DFT results

r2SCAN predicts that HgTl2PbBr4 [C2/m] (-1.5% biaxial strain in the (100) plane) has a volume of 34.3 Å³ per atom.